formula & symmetry & method & result \\
\hline
KSbSn$_3$Te$_5$ & R-3m & r2SCAN+rVV10 & crystal density 5.76 g/cm3; energy above the lowest-energy combination of other phases 0 meV atom⁻¹; E$_{coh}$ 3.08 eV/atom \\
Cs2CuScBr6 & Fm-3m & r²SCAN & crystal density 4.57 g/cm3; energy above the lowest-energy combination of other phases 44 meV atom⁻¹; E$_{coh}$ 3.42 eV/atom \\
Li$_3$O$_2$PS$_2$ & P2$_1$/c & r²SCAN & crystal density 2.20 g/cm3; energy above the lowest-energy combination of other phases 17 meV atom⁻¹; E$_{coh}$ 4.28 eV/atom \\
BIr$_5$Pt$_4$ & R3m & r²SCAN & crystal density 20.88 g/cm3; energy above the lowest-energy combination of other phases 72 meV atom⁻¹; E$_{coh}$ 6.48 eV/atom; D(E$_F$) 0.73 per eV per atom \\
Ge$_2$Pd$_2$Sc & I4/mmm & r²SCAN & crystal density 7.77 g/cm3; energy above the lowest-energy combination of other phases 88 meV atom⁻¹; E$_{coh}$ 4.66 eV/atom; D(E$_F$) 0.58 per eV per atom \\
P$_2$Ru$_2$Sr & I4/mmm & r²SCAN & crystal density 6.34 g/cm3; energy above the lowest-energy combination of other phases -222 meV atom⁻¹; E$_{coh}$ 5.28 eV/atom; D(E$_F$) 0.31 per eV per atom \\
EuNbN$_{2}$ & R$\bar{3}$m, #166 & r²SCAN & crystal density 8.84 g/cm3; energy above the lowest-energy combination of other phases 6 meV atom⁻¹; E$_{coh}$ 5.89 eV/atom; D(E$_F$) 0.50 per eV per atom \\
Ba3Sr2Ge3 & Fmm2 & r²SCAN & crystal density 4.62 g/cm3; energy above the lowest-energy combination of other phases 29 meV atom⁻¹; E$_{coh}$ 3.32 eV/atom; D(E$_F$) 0.11 per eV per atom \\